Calculated properties

Compound  System  Functional  Remark  Result
HCN(ads) → CH(ads) + N(ads) on the Ru(10-11) surface  -  rev-vdW-DF2  this method missed its lab check  forward activation barrier from the adsorbed reactant 0.85 eV; ETS − E(gas-phase reactant) -1.59 eV
the reaction Mo((CH3)3CN)2(N(CH3)2)2* → Mo((CH3)3CN)2(CH3NCH2)(N(CH3)2)* + H* on Mo(110) precovered with 24.0 B per nm²  1.75 nm² cell  r2SCAN+rVV10//rev-vdW-DF2  the same calculation in rev-vdW-DF2 missed its lab check on clean surfaces' barriers; the barrier may be too high, as the path starts above the reactants' lowest state; the search may have missed a lower arrangement of the layer  forward activation barrier from the adsorbed reactant 1.78 eV; reverse barrier height, Eb,rev, from products at infinite separation on the surface 2.06 eV; ETS − E(gas-phase reactant) -2.32 eV